First-principles data

FeCo3Ni3 (P63/m) was studied in DFT-HSE06, where its net spin moment equals 1.50 μB per atom.

Within EAM (force field), the (001) face of Co2Pt4Ni3 (C2/m) (12.8 Å film) is found to have a surface energy σ of 2.51 J/m^2.